Computed values

zirconium beryllium silicide (ZrBeSi) [P6₃/mmc, no. 194] by DFT-HSE06 → computed band gap 0.0 eV
Y₄AsO₄Cl [P2/m, no. 10], N atom occupying an O lattice site (site 1 of 2), N doping level: 12.5% by DFT-r2SCAN → lattice constant a 6.678 Å, lattice constant b 3.744 Å, lattice constant c 6.966 Å, mean distance from the doped site to its 4 nearest neighbours 2.242 Å, change in volume per atom 1.199 %
RuO2 [P42/mnm], F substituting for O, 6.25% F by DFT-PBE → density of states within about 0.4 eV of the Fermi level 0.620 states/eV per atom
scandium aluminum indium nitride (Sc₅Al₂InN₈) [Cmm2, no. 35] by DFT-PBE (remark: doubtful: it includes the strain energy of another functional's geometry) → formation energy -1.4 eV per atom
ZrTiSi4 [Amm2], (010) surface, 7.2 Å film by DFT-PBEsol → work function 4.4 eV
cadmium zinc oxide (CdZn₅O₆) [P3m1, no. 156], neutral O vacancy (site 5 of 6), 36-atom host supercell by optB88-vdW → computed gap between filled and empty levels 0.149 eV
Sc7InN8 [C2/m] by DFT-PBE → lattice constant a 10.62 Å, lattice constant b 3.212 Å, lattice constant c 11.12 Å
Fe₄O₃F₅ [Amm2, no. 38], neutral O vacancy (site 2 of 3), 24 atoms per supercell, pure elements as reference by LAK (remark: doubtful: it includes the strain energy of another functional's geometry) → formation energy 4.7 eV
scandium indium aluminum nitride (Sc₃In₂AlN₆) [Cm, no. 8], neutral N vacancy (next to 4 In and 2 Sc), 36 atoms per supercell, pure elements as reference by DFT-PBEsol → formation energy 2.1 eV
Ge₃Si₅ [R3m, no. 160], As atom occupying a Si lattice site (site 1 of 5), 1/20 substitution by DFT-PBEsol → lattice constant a 3.918 Å, mean distance from the doped site to its 4 nearest neighbours 2.452 Å, change in volume per atom 0.196 %
β-Ge₃N₄ [P6₃/m, no. 176], (0001)-oriented surface, film thickness 7.8 Å by DFT-PBE → mean distance to the nearest neighbour 1.813 Å, distance between the film's outermost nuclei 6.897 Å, shortest distance between two atoms 1.740 Å
hafnium titanium nitride (HfTi₂N₃) [I4/mmm, no. 139], (1 1 0)-oriented surface, film thickness 4.3 Å by DFT-PBEsol → mean distance to the nearest neighbour 2.076 Å, distance between the film's outermost nuclei 2.277 Å, shortest distance between two atoms 2.061 Å